Q: What does DFT-HSE06 give for Tc<sub>Si</sub> in zinc-blende SiGe (an ordered alloy, charge 0, spin 1/2, about D2d symmetry, nucleus: Si with 4 Ge at 2.40 to 2.41 Å, 3.93 Å from the atom with the most spin, mean of 4 alike)?
A: The net spin on the atom (in its Voronoi cell) is 0.016 electrons, the net s spin on the atom (in its PAW sphere) is 0.003 electrons and the net p spin on the atom (in its PAW sphere) is 0.007 electrons.

Q: What does HSE06 on r²SCAN+rVV10 geometries give for a freestanding Hf<sub>0.5</sub>Zr<sub>0.5</sub>O<sub>2</sub> membrane with (001) faces and 8 cation layers, derived from the tetragonal P42/nmc polymorph (Miller indices referred to a 3.6 × 3.6 × 5.2 Å cell, alternating Hf and Zr planes, 2 O each replaced by 2 F per surface per 26 Å² cell) (remark: not checked against measurements; it may have no barrier to the lower form; only metastable)?
A: The surface energy (mean of both faces, relative to the crystal and free HF and H2O at 0 K) is -0.82 J/m², the energy relative to the bulk monoclinic (P21/c) phase and free HF and H2O at 0 K is -38.9 meV per cation, the energy change from the bare film (per O replaced by 2 F, taking up HF and giving off H2O, negative if favorable) is -1.693 eV, the magnitude of the difference between its faces' vacuum levels is 0.04 eV and the change in ionisation energy from the bare film (from the bulk band edge, mean of both faces) is 0.59 eV.

Q: What does LAK with a full core hole on r²SCAN geometries give for an O atom (neighbours Ga at 1.84 Å (which has 4 O), Zn at 2.00 Å (4 O), In at 2.14 Å (6 O), In at 2.36 Å (6 O)) in amorphous oxide with a metal composition of In:Ga:Zn = 2:1:3 (pristine structure from quench run 5, 1 eV line broadening, absolute energy scale set by the measured peak of ZnO) (remark: such values missed their lab check; a learned potential made the glass)?
A: The onset of the O K-edge absorption (where the cross-section reaches 0.25 Mb) is 532.25 eV, the centroid of the O K-edge absorption (over 528 to 548 eV) is 538.37 eV, the peak energy of the O K-edge absorption (1st of 3 peaks) is 534.1 eV, the peak energy of the O K-edge absorption (2nd of 3 peaks) is 537.9 eV and the peak energy of the O K-edge absorption (3rd of 3 peaks) is 540.9 eV.

Task: estimate the DD-PBE0 on HSE06 geometries result for Tc on Al's site in wurtzite AlN (P63mc) (charge +1, spin 1/2, about Cs symmetry, nucleus: Tc with 4 N at 1.90 to 2.07 Å, part of the defect and with the most spin).
Answer: net spin on the atom (in its Voronoi cell) 0.795 electrons

Q: What does RPBE//r²SCAN+rVV10 give for Nb(110) slab, initially bare, with S surface coverage of 9.8 atoms per square nanometre (cell area 0.92 nm²) (remark: a rebuilt layer, which a real surface needn't reach; r2SCAN+rVV10 missed its lab check on level shifts)?
A: The work function is 4.88 eV and the change in work function from the unmodified surface is 0.49 eV.

Q: What does rev-vdW-DF2 give for the band of the O-H stretch of hydrogen-bonded OH2 bonded to Mg (one mode per cell) at the reacting site before the step Mg-O-H* + HfCl4 → Mg-O-HfCl3* + HCl (earlier: MgCp2 binds at O-H and loses Cp as CpH, then H2O replaces the grafted group's Cp with OH, releasing CpH) on α-cristobalite SiO<sub>2</sub>(101) surface with 4.9 single silanol groups per nm² (simulation cell of 1.6 nm²) (remark: not checked against measurements; other bonds also changed, which the equation doesn't show)?
A: The infrared intensity (per cell, field normal to the surface) is 210 km/mol.

Task: estimate the PBEsol + Kubo-Greenwood result for Ir randomly substituted for Ni in Ni1 Si1 (Pnma) (Ni-site fraction 6%, overall site fraction 3.1/100, no phonons, direction-averaged) (remark: over 15% unsure, as the sampled cells differ).
Answer: residual resistivity 16.4 μΩ cm and residual resistivity per defect concentration 5.2 μΩ cm per % of sites

Q: What does DFT-r2SCAN give for GaAs (F-43m) with Hf on 6.25% of the Ga sites (1.4×10²¹ cm⁻³) (periodic array of neutral dopants, at the undoped r2SCAN lattice, no spin-orbit coupling) (remark: not checked against measurements)?
A: The mean energy of the second-lowest minority-spin Hf d level in the conduction band (above the valence band edge) is 4.15 eV, the bottom of the second-lowest minority-spin Hf d level in the conduction band (above the valence band edge) is 3.51 eV, the top of the second-lowest minority-spin Hf d level in the conduction band (above the valence band edge) is 4.55 eV, the filling of the second-lowest minority-spin Hf d level in the conduction band is 0.0 % and the share on Hf of the second-lowest minority-spin Hf d level in the conduction band is 33 %.

Task: estimate the rev-vdW-DF2 result for the elementary step cyclo[C(CH<sub>2</sub>CH<sub>3</sub>)(SiI<sub>3</sub>)CHCHCHCH]* → C5H4Et* + SiI<sub>3</sub>* on the CoSi<sub>2</sub>(110) surface terminated by both cobalt and silicon (remark: this method missed its lab check).
Answer: activation barrier from the adsorbed reactant 0.38 eV and energy of the transition state relative to the gas-phase reactant -0.84 eV

Q: What does DFT-r2SCAN give for Bi impurity in N1 Nb2 (P-31m) (rich limits from the elemental reference phases or the onset of spontaneous vacancy formation, neglecting secondary compound phases) (remark: this method missed its lab check; this route is in doubt)?
A: The equilibrium activation energy of diffusion by Nb vacancies, from its most stable site (Nb-rich) is 5.46 eV and the equilibrium activation energy of diffusion by Nb vacancies, from its most stable site (N-rich) is 3.88 eV.

Q: What does LAK on r²SCAN geometries give for an O atom (bonded to 1 In, 1 Ga and 1 Zn; 3.37 Å from the defect) at an O vacancy (charge +2; the missing O was bonded to 4 Zn; nearest metals Zn at 1.9 Å, Zn at 2.0 Å, Zn at 2.2 Å, Zn at 2.5 Å and Zn at 3.4 Å) in amorphous oxide with a metal composition of In:Ga:Zn = 1:1:4 (remark: such values missed their lab check; a learned potential made the glass; includes a lasting rearrangement of the glass)?
A: The quadrupole coupling C_Q of ¹⁷O is 5.48 MHz.

Q: What does rev-vdW-DF2 give for AlH<sub>2</sub>(Me-amd) on Cu(111) (Me-amd: N,N'-dimethylacetamidinate) (remark: some starts fell apart, so it may be short-lived)?
A: The zero-point energy change on adsorption is 0.04 eV, the net Bader charge on the adsorbate is 0.19 e, the work function change on adsorption (one adsorbate per 0.9 nm²) is -1.27 eV and the highest harmonic wavenumber of the adsorbate is 3080 cm-1.